Calculated properties

Calculations on the C_{N}-Sc_{Al} associate in 2H-AlN (ground-state configuration in each charge state) with DD-r²SCAN (remark: not checked against measurements) yield a trace of the relaxation volume tensor for q = +3, EF at the VBM of 14.2 Å^3, a relaxation volume in charge state +3 with the Fermi level at the conduction band minimum of 35.3 Å^3, a rate of change of the formation energy with equibiaxial tensile strain in (001), charge +3, Fermi level at the top of the valence band of -124 meV/%, a rate of change of the formation energy with uniaxial-stress tensile strain along [100], q = +3, Fermi energy at the valence band edge, lowest value over orientations of -65 meV/% and a maximum strain derivative of the defect formation energy over orientations, uniaxial tension along [100], charge state +3, Fermi level at the VBM of -14 meV/%.

With rev-vdW-DF2 on r²SCAN+rVV10 geometries, we obtain for one triplet O2 molecule in amorphous Y2O3 (at one cell's lowest site, centred 1.74 Å from the nearest atom of the undisturbed glass, closest contact O to O 2.43 Å) (remark: not checked against measurements; a learned potential made the glass; bonds of the glass change; the search can miss sites where the gas takes an electron or reacts; the gas is partly an ion, which semilocal DFT favours) a dissolution energy (referenced to the free gas, negative if favorable) of 0.39 eV.

With ωB97M-V/SMD//B3LYP-D4 with no outer waters, we obtain for aqueous [Y(C2H5O7P2)(H2O)6] (square antiprismatic, singlet, ligand bound by 2 phosphoryl O, protonated at alcohol O and phosphoryl O; ligand, in any protonation state: 1-hydroxyethane-1,1-diphosphonate) an IAO partial charge of Y of 1.39 e, a total IAO partial charge on 1-hydroxyethane-1,1-diphosphonate of -2.20 e, an average intrinsic atomic orbital (IAO) charge per coordinated water molecule of 0.13 e and an IAO partial charge of the most positively charged hydrogen atom of 0.431 e.

Calculations on the initial complex formed between Si(OCH3)2(OH)2 and H2O in the gas phase before protolytic cleavage to Si(OCH3)(OH)3 and CH3OH (in the singlet electronic state) with ωB97X-D3(BJ) yield a H–O distance (bond formed in the reaction) of 1.96 angstrom and a Mayer bond order (MBO) of the H–O bond created during the reaction of 0.04.

Calculations on a Ga atom (bonded to 4 O; 3.67 Å from the defect) at an O vacancy (charge 0; the missing O was bonded to 1 In and 2 Ga; nearest metals In at 1.4 Å, Ga at 1.5 Å, Ga at 2.5 Å, In at 3.4 Å and Ga at 3.6 Å) in amorphous In-Ga-O with In:Ga = 1:5 with r2SCAN (remark: such values missed their lab check; a learned potential made the glass) yield a C_Q (e²qQ/h) of ⁷¹Ga of -17.3 MHz and an electric field gradient asymmetry parameter of 0.44.

Calculations on gaseous Ge2H6 (name: digermane) with binary-encounter-Bethe (BEB) theory on G0W0 levels//ωB97X-D3(BJ) (remark: this method missed its lab check) yield a maximum total EI cross section of 9.94 Å².

Calculations on the reaction Ni(tmeda)Cl2* → NiCl2* + tmeda* on Al/Ni-terminated NiAl(110) precovered with 7.3 CH3 per nm² (1.64 nm² cell, tmeda: tetramethylethylenediamine) with harmonic transition-state theory on optB88-vdW//rev-vdW-DF2 (remark: the same calculation in rev-vdW-DF2 missed its lab check on clean surfaces' barriers; any barrier to entering the layer is left out; DFT didn't follow the whole path; may be too fast, as any rise to the separated fragments isn't counted) yield a log₁₀ of the reaction probability per gas-surface collision at 300 °C, without blocking by the layer of -0.5.

Calculations on the recoil ejection of SiCl from the surface of dimerized Si0.5Ge0.5(100) (2×1) with one Cl adsorbed on every dimer atom (kick 25° from the outward normal at a random open azimuth to the group SiCl as a whole, which has 3 Si-Ge bonds to the surface and whose Si lies 2.03 Å below the highest atom, 1.22 nm² cell at 0 K, one trajectory after a recoil of 7.851 eV) with r²SCAN molecular dynamics yield a change in SiCl height from 0 to 135.42 fs of 3.52 angstrom, a change in SiCl height from 0 to 165.8 fs of 4.03 angstrom, a change in SiCl height from 0 to 200.35 fs of 4.55 angstrom and a change in SiCl height from 0 to 235.75 fs of 5.04 angstrom.